Calculated properties

At the HSE06@PBE level, Cs2LuAgI6 (Fm-3m) (+0.75% [110]/[001] shear strain) shows a calculated band gap of 3.2 eV.
At the PET-OMat-S (machine-learned potential) level, ZrMoS5 (I4mm) shows a volume of 35 Å³ per atom.
At the SevenNet-l3i5 (machine-learned potential) level, Mo2S2SeTe (P3m1) (remark: doubtful: it includes the strain energy of another functional's geometry) shows an energy of formation of -0.6 eV per atom.
At the DFT (PBE) level, PdAuAgBi (R-3m) shows a density of states within about 0.2 eV of the Fermi level of 0.322 states/eV per atom.
According to DFT (PBE), a two-dimensional (2D) nanosheet of WSeTe has a density of states within about 0.2 eV of the Fermi level of 0.267 states/eV per atom.
According to DFT (PBEsol), In2AlAs3 (P3m1) has an elastic constant C33 of 114.8 GPa, an elastic constant C44 of 26.30 GPa, a Poisson's ratio (Hill average) of 0.287, a Vickers hardness (empirical estimate) of 4.539 GPa, a longitudinal speed of sound in a polycrystal of 4.462 km/s and a transverse speed of sound in a polycrystal of 2.439 km/s.
According to PET-OMat-S (machine-learned potential), TaRhCo2 (P4/mmm) ((100)-plane biaxial strain: +0.75%) (remark: without LO-TO splitting) has a top optical phonon of 241 cm⁻¹.
At the GW (G0W0 from PBE) level, SnGeO4 (I41/a) shows a calculated band gap of 2.4 eV.
According to revTPSS, FeNiB2 (Pmn21) (remark: doubtful: it includes the strain energy of another functional's geometry) has an energy of formation of -0.4 eV per atom.
According to DFT (PBE), Pt2Ir2SiGe3 (Pm) has a mean distance from the Ir site to its 10 nearest neighbours of 2.725 Å.
At the MACE-MPA-0 (machine-learned potential) level, CuLi2Sb (Fm-3m) shows an energy of formation of -0.3 eV per atom.
According to DFT (r2SCAN), BaCaTi2O6 (Pmm2) (remark: doubtful: it includes the strain energy of another functional's geometry) has an energy of formation of -3.4 eV per atom.
At the hybrid DFT (HSE06) level, Si2P2O (Cmc21) ((001)-plane biaxial strain: +2%) shows a calculated smallest direct gap of 2.701 eV.
According to CHGNet 0.3.0 (machine-learned potential), NiCrO4 (Cmcm) (-0.5% uniaxial strain along [100]) has an energy relative to the unstrained cell of 0.079 meV/atom and a uniaxial stress, positive in tension of -0.443 GPa.
According to DFT (LDA), Sc2In2AlBN6 (Cm) has a hole mass (harmonic mean over directions) of 1.268 m_e.
According to r2SCAN+D3(BJ), beta-Ag2Te (P21/c) (+1.5% shear strain between [010] and [100]) (remark: doubtful) has a density of states within about 0.4 eV of the Fermi level of 0.040 states/eV per atom.
According to DFT (PBEsol), FeCo9 (P-6m2) (+4.5% [1-100] uniaxial strain) has a density of states within about 0.2 eV of the Fermi level of 0.955 states/eV per atom, a spin polarisation near the Fermi level of -64.08 % and a largest spin moment on one atom of 2.513 μB.
According to PBEsol+D3(BJ), InGaTe2 (R3m) has a volume of 30 Å³ per atom.
According to DFT (PBE), sulvanite Cu3VS4 (P-43m) has a lattice constant a of 5.433 Å, a density of 3.830 g/cm³ and a mean distance to the nearest neighbour of 2.252 Å. Experiment gives it a = 5.38 Å (H2_4, diffraction) and a density of 3.94 g/cm³ (sulvanite, calculated from cell, X-ray).
According to SCAN, Cd3ZnSeTe3 (R3m) (under 0.5 GPa pressure) has a hole mass (harmonic mean over directions) of 0.208 m_e.
According to revPBE+D3, MgSnO2 (P4/nmm) has a volume of 15 Å³ per atom.
According to DFT (LDA), FeI2 (P-3m1) has a density of states within about 0.2 eV of the Fermi level of 1.262 states/eV per atom, a mean Fermi velocity of 0.876 10⁵ m/s, a spin polarisation near the Fermi level of -97.76 % and a largest spin moment on one atom of 3.248 μB. Experiment gives it an ordered moment of 3.7 μB (CdI2 type, for Fe).
At the DFT (PBEsol) level, CdCuSn2O6 (R3) shows a density of states within about 0.2 eV of the Fermi level of 0.343 states/eV per atom, a spin polarisation near the Fermi level of -99.76 % and a largest spin moment on one atom of 0.620 μB.
According to HSEsol, WReSe4 (P-6m2) has a calculated band gap of 0.0 eV.
At the DFT (PBEsol) level, SmCo2Al3 (P6/mmm) ((0001)-plane biaxial strain: +0.5%) shows a largest spin moment on one atom of 5.387 μB and a mean in-plane stress, positive in tension of 0.714 GPa.
At the DFT (LDA) level, Ge2SbPO (Cm) ((100)-plane biaxial strain: -0.75%) shows an energy relative to the unstrained cell of 0.959 meV/atom and a mean in-plane stress, positive in tension of -0.999 GPa.
According to MACE-MPA-0 (machine-learned potential), ZrFe6Ge6 (P6/mmm) (+2.4% biaxial strain in the (11-20) plane) has an energy relative to the unstrained cell of 13.45 meV/atom and a mean in-plane stress, positive in tension of 6.208 GPa.
At the DFT (PBE) level, Al3AsSb2 (P3m1) shows an elastic constant C13 of 27.60 GPa, an elastic constant C33 of 108.8 GPa and an elastic constant C44 of 27.75 GPa.
According to DFT (PBEsol), Re3SnC (Pm-3m) has a density of states within about 0.2 eV of the Fermi level of 1.015 states/eV per atom.
At the DFT (r2SCAN) level, Heusler Cu2CoSn (under 4 GPa pressure) shows a calculated band gap of 0.0 eV.
At the DFT (LDA) level, HfPtSe4 (P21/m) (remark: doubtful) shows a mean electron mass of 0.46 electron masses.
At the PET-OMat-S (machine-learned potential) level, Ru3Ni (P-6m2) (under biaxial strain of +3% in the (0001) plane, other dimensions fixed) shows a lowest optical phonon at the zone centre (negative if imaginary) of 125.2 cm⁻¹.